We ran r²SCAN on Sc3HfN4 (Pm-3m) and found that its formation energy is -2.18 eV/atom.
When Mg2TaN3 (C2/m) is calculated with r²SCAN, the binding energy of a hydrogen-like donor is 2.9 meV, the orbital radius of a hydrogen-like donor is 47.7 Å and the static permittivity that screens a point charge is 51.9.
We ran HSE on Na$_2$CrO$_4$ (Fddd, #70) and found that its calculated band gap is 4.07 eV.
When Ni$_8$Zn$_2$N$_3$ (Cmmm, #65) is calculated with r²SCAN, the volume is 10.1 Å³/atom.
We ran r²SCAN on Hg$_3$ZnTeS$_3$ (R3m, #160) and found that its bulk modulus is 54 GPa.
When a (001)-oriented AgCoSbTe$_3$ surface (P2$_1$, #4) (spin-unpolarized) is calculated with r2SCAN+rVV10, the work function is 4.86 eV.
We ran HSE on BaYCuTe$_2$Se (Cmcm, #63) and found that its calculated least direct gap is 1.73 eV and its calculated band gap with spin-orbit coupling is 1.06 eV.
When SrNi7Al8 (R3m) is calculated with r²SCAN, the volume is 14.3 Å³/atom.
We ran r²SCAN on RbLiNb$_2$O$_4$ (P-3m1, #164) and found that its shear modulus is 98 GPa and its Young's modulus is 242 GPa.
We ran r²SCAN on a (10-10)-oriented Ti$_2$Ta$_2$AlC$_3$ MAX phase surface and found that its surface energy is 2.25 J/m2.
When a (110)-oriented MgGaCrO$_4$ surface (Imma, #74) is calculated with r²SCAN (remark: may be polar), the surface energy is 1.89 J/m2.
When LiBaMgGaSiN$_4$ (P4$_2$, #77) is calculated with TASK, the calculated excess of the least direct gap over the band gap in TASK is 0.06 eV.
We ran r²SCAN on a (10-13)-oriented TiTa$_4$N$_5$ surface (P6$_3$/mmc, #194) and found that its surface energy is 2.93 J/m2.
We ran derived from the study of a defect (r2SCAN, against HSE06's band edges), and from the study of self-trapping (r2SCAN, with the carrier's self-interaction removed) on BaNb2O6 (P4) and found that its cost of replacing a hole by a proton is -1.96 eV.
We ran HSE on BeGeP2 (I-42d) and found that its calculated band gap is 1.60 eV.
When a (111)-oriented Ir$_2$Si surface (Fm-3m, #225) (slab: large) is calculated with r²SCAN, the adsorption energy of H2O by r2SCAN is -0.52 eV.